Computed values

Li2MnN2 (No. 164); SevenNet-l3i5 (machine-learned potential); ΔH_f -0.47 eV per atom
LaGe2 (lanthanum digermanide) (No. 191); r²SCAN; density of states within about 0.2 eV of the Fermi energy 0.655 states/eV per atom; mean Fermi velocity ⟨v_F⟩ 5.885 10⁵ m/s